First-principles data

MACE-MPA-0 (machine-learned potential) predicts that a two-dimensional structure of SnO (tin monoxide) (under an in-plane biaxial strain of -1.6%) (remark: without LO-TO splitting) has a highest zone-center phonon frequency of 408 cm⁻¹. HSE06@PBE gives InCl3 (R-3c) a computed band gap of 3.29 eV. In experiments on SnO2 (P42/mnm), the refractive index is 1.997 (at 589 nm). In experiments on SnO2 (rutile, P42/mnm), the electronic permittivity is 4 (directional average). DFT (PBE) predicts that SnO2 (tin dioxide) (No. 137) has a mean electronic relative permittivity of 5.229 and a long-wavelength refractive index (mean over directions) of 2.287. MACE-MPA-0+D3(BJ) (machine-learned potential) gives TiSiO4 (titanium orthosilicate) (No. 216) a bulk modulus of 106 GPa. Measurements on Au (fcc, Fm-3m) find a Debye temperature of 165 K (0 K, calorimetric). DFT (PBE) predicts that hcp gold (No. 194) has an elastic Debye temperature of 153.4 K. DFT (PBE) gives MnFe2Ni9 (P-3m1) (+4.5% biaxial strain in the (0001) plane) a strain normal to the (0001) plane of -2.464 %. DFT (PBE) predicts that Pb2SnTiO6 (No. 160) (-1% isotropic strain within the (0001) plane) has a lowest optical phonon at the zone centre (negative if imaginary) of -92.49 cm⁻¹, a mean electronic relative permittivity of 6.644, a long-wavelength refractive index (mean over directions) of 2.578 and a birefringence (extraordinary less ordinary index) of -0.032. DFT (r2SCAN) predicts that Pb2NCl (R-3m) (at 3 GPa) has a volume of 21.3 Å³ per atom.